DFT results

non-crystalline InGaZnO4, In atom (bonded to 6 O; 3.80 Å from the defect) at interstitial H (charge -1; as H on metal; nearest metals In at 1.7 Å, Ga at 2.4 Å, In at 2.6 Å, In at 3.1 Å and In at 3.2 Å) / r²SCAN (remark: not checked against measurements; a learned potential made the glass; usually not the lowest form at this charge; without the cell's charged background, about 0.2 eV higher per unit of positive charge; with the core hole its sign may differ) / initial-state In 1s binding-energy shift (relative to its element's mean in the defect-free film): -0.47 eV / initial-state In 1s binding-energy shift (relative to the same atom without the defect): -0.61 eV